Simulation summary

According to hybrid DFT (HSE06), neutral interstitial F in RbSbTe2 (R3m) (28 atoms per supercell, pure elements as reference) (remark: doubtful: it includes the strain energy of another functional's geometry) has a formation enthalpy of -2.58 eV.

At the BEEF-vdW level, the (11-20) surface of Mg4Pd2GaAl (P-6m2) (4.4 Å film) (remark: doubtful) shows an electronic density of states near the Fermi level (within about 0.2 eV) of 0.727 states/eV per atom.